Simulation summary

Formula, Space group, Method, Remark, Enthalpy of formation [eV/atom], expt.
intermetallic Cu₁₀AlCo, P6̄2m, DFT-r2SCAN, -, 0.00, -
MgCoZn4O6, P3, DFT-r2SCAN, doubtful: it includes the strain energy of another functional's geometry, -1.78, -
intermetallic Ni₈Mg, I4/mmm, DFT-PBEsol, -, -0.01, -
S₂Sb₂Te, I4/mmm, AM05, doubtful: it includes the strain energy of another functional's geometry, 0.00, -
I₆InK₂Sb, R3, DFT-PBEsol, -, -0.98, -
ordered ScAs₀.₅Sb₀.₅, R3̄m, DFT-PBEsol, -, -1.18, -
intermetallic VNi₇, P6̄m2, AM05, doubtful: it includes the strain energy of another functional's geometry, -0.11, -
NaC (sodium carbide), I4₁/acd, DFT (LDA), -, 0.36, formation enthalpy = 17.16 kJ/mol for Na2C2 (298 K)
As₂CuGaSe₆, P3̄1c, r2SCAN+D3(BJ), -, -0.14, -
intermetallic MnFe₇, Fm3̄m, rVV10, doubtful: it includes the strain energy of another functional's geometry, 0.23, -
C₂InOTi₄, P6̄m2, r2SCAN+rVV10, -, -1.42, -
K₂O (potassium oxide), R3̄m, SevenNet-0 (machine-learned potential), -, -1.04, K2O (Fm-3m): formation enthalpy = -361.5 kJ/mol (298 K)
intermetallic AuPbBi, F4̄3m, MACE-MPA-0 (machine-learned potential), -, -0.08, -
C₁₀H₈BI₂N₂, P1̄, r2SCAN+D3(BJ), -, -0.14, -
C₁₄H₁₀P₂, P2₁/c, mBEEF, doubtful: it includes the strain energy of another functional's geometry, 0.01, -
Rh₇Si (rhodium silicide), Fm3̄m, DFT-r2SCAN, -, -0.21, -
Ti2TaAl3, Cmmm, DFT (LDA), doubtful: it includes the strain energy of another functional's geometry, -0.36, -
NaLiV2S4, P-3m1, PET-OMAD-S (machine-learned potential), -, -1.21, -
TiN (titanium nitride), P6₃/mmc, RPA@PBEsol, doubtful: it includes the strain energy of another functional's geometry, -1.51, TiN (Fm-3m): formation enthalpy = -337.86 kJ/mol (298 K)
intermetallic WMoIrRh, Pmmm, DFT-PBEsol, -, -0.26, -
Ge₆PbSe₃Te₄, R3m, optB88-vdW, doubtful: it includes the strain energy of another functional's geometry, -0.20, -
intermetallic TiCo₇, P6̄m2, BLYP, doubtful: it includes the strain energy of another functional's geometry, -0.04, -
intermetallic Sc₆Ru₃Ir₂, Immm, SOGGA, -, -0.57, -
ClN₃O₃Ru, P6₃mc, LAK, doubtful: it includes the strain energy of another functional's geometry, -0.20, -